formula & space group & system & theory & remark & result \\
\hline
Pb₅STe₄ & I4/mmm, tetragonal & at 1.5 GPa & SCAN & - & hole mass (harmonic mean over directions) 0.114 m_e \\
AlNbO₄ & Imm2, orthorhombic & +3% biaxial strain in the (001) plane, other dimensions held & DFT-PBEsol & doubtful & hole mass (harmonic mean over directions) 1.671 m_e \\
SnWO₅ & Cc, monoclinic & at 4 GPa & MS2 & doubtful & hole mass (harmonic mean over directions) 7.239 m_e \\
Hf₂ZrTiO₈ & P4̄2m, tetragonal & -4.5% biaxial strain in the (001) plane, other dimensions held & DFT-PBE & doubtful & hole mass (harmonic mean over directions) 3.402 m_e; energy relative to the unstrained cell 84.59 meV/atom \\